Calculated properties

When the asymmetric 40.5° grain boundary (5 -14 3)/(-5 -13 6) (Σ23) in bcc Mo is calculated with r²SCAN + Landauer transport (remark: this method missed its lab check), the specific resistance is 0.926 fΩ m², the electron reflection coefficient R (mean), (5 1̄4 3) side incidence is 53.4 %, the electron reflection coefficient R (mean), (5̄ 1̄3 6) side incidence is 52.7 % and the G/A (Landauer) is 0.5724 ×10¹⁵ S/m².
When the Mo-terminated A15 Mo3Si(001) / 7 atomic planes of N-terminated rock-salt TiN(111) / Mo-terminated A15 Mo3Si(001) junction (bottom layer first, 3, 10 and 3 surface cells matched in that order, strain at most 3.9%, close-packed rows parallel) is calculated with LAK + Landauer transport (remark: the same calculation in r2SCAN missed its lab check on sharp joins of pure metals; an idealized interface; may not be converged; a lower structure may exist), the specific resistance is 3.74 fΩ m², the R̄ is 75.6 % and the G/A (Landauer) is 0.2020 ×10¹⁵ S/m².
We ran PBEsol + Landauer transport on the Σ85 (760)[001] symmetric tilt grain boundary in fcc Ir (remark: the same calculation in r2SCAN missed its lab check; a lower structure may exist; the boundary changed form in its last relaxation) and found that its specific resistance is 0.164 fΩ m², its R̄ is 25.0 % and its G/A (Landauer) is 1.523 ×10¹⁵ S/m².
When the Mo-terminated A15 Mo3Al(001) / 4 atomic planes of hcp Ru(0001) / Mo-terminated A15 Mo3Al(001) junction (stacking sequence from the bottom, 4:15:4 surface-cell match, coherency strain at most 2.3%, relative azimuthal rotation of close-packed rows between neighbours 14° then 14°) is calculated with LAK + Landauer transport (remark: the same calculation in r2SCAN missed its lab check on sharp joins of pure metals; an idealized interface; a layer is distorted or partly rebuilt; a lower structure may exist), the specific resistance is 3.52 fΩ m², the R̄ is 66.7 % and the G/A (Landauer) is 0.1892 ×10¹⁵ S/m².
We ran r²SCAN + Landauer transport on the fcc Cu(111)/MnP-type PdSi(010) interface (bottom-to-top order, 24:4 surface-cell match, maximum strain 1.4%, 5° twist between close-packed rows of successive crystals) (remark: this method missed its lab check on sharp joins of pure metals; an idealized interface) and found that its specific resistance is 1.02 fΩ m², its average probability that an electron coming from the lower Cu is reflected is 64.0 %, its mean interface reflection probability for electrons from the upper PdSi is 17.6 % and its G/A (Landauer) is 0.4004 ×10¹⁵ S/m².
When the (21-34) twin boundary in WC-type WC is calculated with PBEsol + Landauer transport (remark: the same calculation in r2SCAN missed its lab check on pure metals' clean boundaries), the specific resistance is 8.38 fΩ m², the R̄ is 71.2 % and the G/A (Landauer) is 0.08496 ×10¹⁵ S/m².
We ran PBEsol + Landauer transport on the fcc Rh(111) / Rh2Si-terminated MnP-type RhSi(101) junction (bottom-up layer order, 12:3 surface-cell ratio, up to 2.4% applied strain, close-packed rows parallel) (remark: the same calculation in r2SCAN missed its lab check on sharp joins of pure metals; an idealized interface; may not be converged; sensitive to the cell, as the crystal has few channels) and found that its specific resistance is 5.53 fΩ m², its average probability that an electron coming from the lower Rh is reflected is 94.5 %, its mean interface reflection probability for electrons from the upper RhSi is 37.6 % and its G/A (Landauer) is 0.1195 ×10¹⁵ S/m².
We ran LAK + Landauer transport on the Σ3 (111)[1-10] symmetric tilt grain boundary (coherent twin) in fcc Cu (remark: the same calculation in r2SCAN missed its lab check) and found that its specific resistance is 0.0271 fΩ m², its R̄ is 2.94 % and its G/A (Landauer) is 1.083 ×10¹⁵ S/m².
When the symmetric tilt grain boundary (116)[11̄0] of C11b-type MoSi₂ is calculated with LAK + Landauer transport (remark: the same calculation in r2SCAN missed its lab check on pure metals' clean boundaries; sensitive to the cell, as the crystal has few channels), the specific resistance is 3.93 fΩ m², the R̄ is 31.8 % and the G/A (Landauer) is 0.08085 ×10¹⁵ S/m².
We ran LAK + Landauer transport on the hcp Ru(0001)/CrB-type ZrAl(001) interface (bottom-to-top order, 8:3 surface-cell match, maximum strain 2.8%, 9° twist between close-packed rows of successive crystals) (remark: the same calculation in r2SCAN missed its lab check on sharp joins of pure metals; an idealized interface) and found that its specific resistance is 2.63 fΩ m², its average probability that an electron coming from the lower Ru is reflected is 85.7 %, its mean interface reflection probability for electrons from the upper ZrAl is 39.4 % and its G/A (Landauer) is 0.2375 ×10¹⁵ S/m².
When the N-terminated rock-salt TiN(111) / hcp Ru(0001) junction (bottom-to-top order, 7:9 surface-cell match, maximum strain 1.2%, 19° twist between close-packed rows of successive crystals) is calculated with r²SCAN + Landauer transport (remark: this method missed its lab check on sharp joins of pure metals; an idealized interface), the specific resistance is 1.21 fΩ m², the mean electron reflection coefficient for incidence from the bottom TiN layer is 60.0 %, the average electron reflection coefficient, incident from the top Ru is 69.1 % and the G/A (Landauer) is 0.5331 ×10¹⁵ S/m².
When the fcc Ir(111) / Si-terminated fluorite NiSi2(111) junction (listed from the bottom up, matched at 13:7 surface cells, strained by up to 1.4%, each crystal's close-packed rows turned from the last one's by 5°) is calculated with r²SCAN + Landauer transport (remark: this method missed its lab check on sharp joins of pure metals; an idealized interface), the specific resistance is 2.46 fΩ m², the average probability that an electron coming from the lower Ir is reflected is 84.7 %, the mean interface reflection probability for electrons from the upper NiSi₂ is 54.2 % and the G/A (Landauer) is 0.2823 ×10¹⁵ S/m².